Calculated properties

Formula, Symmetry, Functional, Enthalpy of mixing ΔH_mix from the Fm-3m end members NaI and LiI [meV atom⁻¹]
cubic NaLi3I4, No. 221, DFT-r2SCAN, 17.00